First-principles data

r2SCANh predicts that Se-site Bi (Bi_{Se}) (next to 2 Mo and 1 W) in ordered W0.5Mo0.5Se2 in Pmmn (6.25% Bi doping) has a calculated E_gap (HOMO-LUMO) of 0.000 eV.

PBEsol gives In4Ga2P3Sb3 in Pmm2 a calculated E_gap (HOMO-LUMO) of 0.000 eV.

PBE predicts that MgAgAs-type ScAuSn has a calculated E_gap (HOMO-LUMO) of 0.136 eV.

r²SCAN predicts that Sn-site In (In_{Sn}) in SnSi5Ge6 in P3m1 (site fraction 1/4) (remark: doubtful: the moment doesn't fit the electron count, so bands are partly filled on this k-mesh) has a calculated E_gap (HOMO-LUMO) of 0.000 eV.

PBE predicts that P-site Si (Si_{P}) (site 1 of 3) in NaGe3P3 in Pmc2_1 (site fraction 1/12) has a calculated E_gap (HOMO-LUMO) of 0.000 eV.

r2SCAN+rVV10 predicts that Br substituting for Te (next to 3 W) in WMoTe4 in P-6m2 (6.25% Br) has a calculated E_gap (HOMO-LUMO) of 0.000 eV.

HSE06 gives In-site Cd (Cd_{In}) (next to 1 Al and 3 Te) in ordered In0.5Al0.5Se0.5Te0.5 in P3m1 (site fraction 1/8) a calculated E_gap (HOMO-LUMO) of 0.000 eV.

PBE predicts that In5AlN6 in P3m1 has a calculated E_gap (HOMO-LUMO) of 0.018 eV.

r²SCAN predicts that a neutral Ga vacancy defect (Vac_{Ga}) in ordered Ga0.25In0.75Sb in Amm2 (32-atom simulation cell) has a calculated E_gap (HOMO-LUMO) of 0.000 eV.

PBEsol predicts that Ge-site As (As_{Ge}) (site 2 of 3) in ordered Ge0.25Si0.75 in R3 (site fraction 1/6) has a calculated E_gap (HOMO-LUMO) of 0.000 eV and a calculated widest band gap in the vicinity of the Fermi level of 0.279 eV.

PBE predicts that a neutral P vacancy defect (Vac_{P}) in ordered Ga0.5Al0.5P in P-4m2 (32-atom simulation cell) has a calculated E_gap (HOMO-LUMO) of 0.000 eV.

r2SCAN+D3(BJ) predicts that SnSi2CGe2 in P3m1 has a calculated E_gap (HOMO-LUMO) of 0.000 eV.

r²SCAN predicts that indium(III) antimonide (InSb) in Cmc2_1 ((11-20) biaxial strain, ε_∥ = +3.6%) (remark: doubtful: the k-points may have missed a band edge, or a crossing of bands) has a calculated E_gap (HOMO-LUMO) of 0.036 eV.

PBE+D3(BJ) gives As substituting for S (site 1 of 3) in Zr2S3Se in P3m1 (8.33% As) a calculated E_gap (HOMO-LUMO) of 0.000 eV.

LDA predicts that a neutral In-on-Al antisite defect (In_{Al}) in AlIn3NSb3 in R3m (+1.2% biaxial strain in the (0001) plane of the ordered structure, 32-atom supercell) has a calculated E_gap (HOMO-LUMO) of 0.000 eV.

rev-vdW-DF2 predicts that a neutral Mo vacancy in 2H-MoS2 in P63/mmc (24-atom cell) (remark: doubtful: the moment doesn't fit the electron count, so bands are partly filled on this k-mesh) has a calculated E_gap (HOMO-LUMO) of 0.000 eV.

PBEsol gives the neutral Sb self-interstitial (Sb_{i}) in InGa5As2Sb4 in P1 (24-atom simulation cell) a calculated E_gap (HOMO-LUMO) of 0.000 eV.

PBEsol gives Ga2AlAsSb2 in Imm2 a calculated E_gap (HOMO-LUMO) of 0.163 eV.

PBEsol gives N-site S (S_{N}) (site 2 of 2) in Ga2NAs in P3m1 (site fraction 1/8) a calculated E_gap (HOMO-LUMO) of 0.000 eV.

PBE+D3(BJ) predicts that Se-site Br (Br_{Se}) in 1T-tin(IV) selenide in P-3m1 (site fraction 1/18) has a calculated E_gap (HOMO-LUMO) of 0.000 eV.

r2SCAN+D3(BJ) predicts that ordered InP0.25As0.5Sb0.25 in P3m1 has a calculated E_gap (HOMO-LUMO) of 0.000 eV.

PBE predicts that cobalt triantimonide skutterudite has a calculated E_gap (HOMO-LUMO) of 0.138 eV.

PBE gives Ga15Ge2As10Sb3 in P1 (large pair separation) a calculated E_gap (HOMO-LUMO) of 0.000 eV and a calculated widest band gap in the vicinity of the Fermi level of 0.291 eV.

PBE predicts that Ca substituting for Sr in SrGe2 in P-3m1 (1 in 9) has a calculated E_gap (HOMO-LUMO) of 0.000 eV.